Calculated properties

Task: estimate the HSE06 (partly with r2SCAN force constants) + T-matrix and Boltzmann transport result for titanium replacing gallium in zincblende gallium monoarsenide [F4̄3m] (charge state -1, 2 unpaired electrons, free-carrier scattering neglected, defect concentration 1 × 10²⁰ cm⁻³, T = 300 K, RTA) (remark: the same calculation in r2SCAN missed its lab check on dopants that give free carriers; the defect's scattering is probably a little low; leaves out scattering by the defect's spin or reorientation; from a small supercell, whose images affect the defect strongly).
Answer: ν at 50% cumulative κL 1.6 THz and MFP below which phonons contribute 50% of the lattice thermal conductivity 140 nm

Q: What does HSE06 (partly with r2SCAN force constants) + T-matrix and Boltzmann transport give for chromium replacing carbon in 3C-carborundum (charge state +2, 2 unpaired electrons, off-site Cr resembling a vacancy-interstitial pair, free-carrier scattering neglected, defect concentration 1 × 10²⁰ cm⁻³, 300 K, RTA) (remark: the same calculation in r2SCAN missed its lab check on dopants that give free carriers; the defect's scattering is probably a little low; leaves out scattering by the defect's spin or reorientation; may not be converged in the phonon mesh; from a small supercell, whose images affect the defect strongly; the force constants are rough)?
A: The ν at 50% cumulative κL is 1.9 THz and the MFP below which phonons contribute 50% of the lattice thermal conductivity is 3300 nm.

Q: What does HSE06 (partly with r2SCAN force constants) + T-matrix and Boltzmann transport give for chlorine replacing nitrogen in BN (boron nitride) [F4̄3m] (BTE-RTA at 300 K, neutral defect density of 1e20 cm^-3) (remark: the same calculation in r2SCAN missed its lab check; from a small supercell, whose images affect the defect strongly)?
A: The ν at 50% cumulative κL is 5.4 THz and the MFP below which phonons contribute 50% of the lattice thermal conductivity is 680 nm.

Task: estimate the PBEsol (partly with r2SCAN force constants) + T-matrix and Boltzmann transport result for Pb on Mg's site in MgO [Fm-3m] (charge +2, no free-carrier scattering, 1e20 defects/cm³, 300 K, relaxation-time approximation) (remark: the same calculation in r2SCAN missed its lab check on dopants that give free carriers; the defect's scattering is probably a little low).
Answer: ν at 50% cumulative κL 6.9 THz and MFP below which phonons contribute 50% of the lattice thermal conductivity 18 nm

Task: estimate the PBEsol (partly with r2SCAN force constants) + T-matrix and Boltzmann transport result for nickel replacing indium in cubic indium monophosphide [F4̄3m] (charge state -1, 2 unpaired electrons, free-carrier scattering neglected, defect concentration 1 × 10²⁰ cm⁻³, T = 300 K, RTA) (remark: the same calculation in r2SCAN missed its lab check on dopants that give free carriers; the defect's scattering is probably a little low; leaves out scattering by the defect's spin or reorientation; from a small supercell, whose images affect the defect strongly; sensitive to a small gap between the defect's levels).
Answer: ν at 50% cumulative κL 1.3 THz and MFP below which phonons contribute 50% of the lattice thermal conductivity 110 nm

Q: What does HSE06 (partly with r2SCAN force constants) + T-matrix and Boltzmann transport give for substitutional zinc in diamond (carbon) (defect conc. 1E20/cm³, zero charge, 2 unpaired e⁻, temp. 300 K, relaxation-time approx.) (remark: the same calculation in r2SCAN missed its lab check; leaves out scattering by the defect's spin or reorientation; rough, as its spin state depends on the k-points)?
A: The ν at 50% cumulative κL is 15 THz and the MFP below which phonons contribute 50% of the lattice thermal conductivity is 79 nm.

Task: estimate the PBEsol (partly with r2SCAN force constants) + T-matrix and Boltzmann transport result for cerium replacing gallium in β-gallium sesquioxide (1×10²⁰ cm⁻³ defects of charge +1 on octahedral gallium sites, 300 K, within the RTA, free-carrier scattering omitted) (remark: the same calculation in r2SCAN missed its lab check on dopants that give free carriers; the defect's scattering is probably a little low).
Answer: ν at 50% cumulative κL 2.2 THz and MFP below which phonons contribute 50% of the lattice thermal conductivity 36 nm

Task: estimate the PBEsol (partly with r2SCAN force constants) + T-matrix and Boltzmann transport result for interstitial Fe in wurtzite ZnO [P63mc] (charge +2, 4 unpaired electrons, no free-carrier scattering, 1e20 defects/cm³, 300 K, relaxation-time approximation) (remark: the same calculation in r2SCAN missed its lab check on dopants that give free carriers; the defect's scattering is probably a little low; leaves out scattering by the defect's spin or reorientation; sensitive to a small gap between the defect's levels).
Answer: ν at 50% cumulative κL 1.8 THz and MFP below which phonons contribute 50% of the lattice thermal conductivity 98 nm